DFT results

Within PBEsol, harmonic, NbO(PO4) (C2/c) is found to have a lowest Γ-point optical phonon frequency (PBEsol, negative if imaginary) of -173 cm⁻¹, a highest Γ-point phonon frequency without LO-TO splitting (PBEsol) of 1124 cm⁻¹, a minimum phonon wavenumber over wave vectors that double the unit cell (DFT-PBEsol, negative when imaginary) of -161 cm⁻¹, a most negative phonon frequency (PBEsol, 0 if no imaginary modes) of -173 cm⁻¹ and a maximum lattice vibrational frequency at the PBEsol level of 1203 cm⁻¹.
Within PBEsol, harmonic, HfSi (Cmcm) is found to have a lowest Γ-point optical phonon frequency (PBEsol, negative if imaginary) of 118 cm⁻¹, a highest Γ-point phonon frequency without LO-TO splitting (PBEsol) of 419 cm⁻¹, a minimum phonon wavenumber over wave vectors that double the unit cell (DFT-PBEsol, negative when imaginary) of 78 cm⁻¹, a most negative phonon frequency (PBEsol, 0 if no imaginary modes) of 0 cm⁻¹, a maximum lattice vibrational frequency at the PBEsol level of 436 cm⁻¹ and a mean vibrational frequency calculated with the PBEsol functional of 237 cm⁻¹.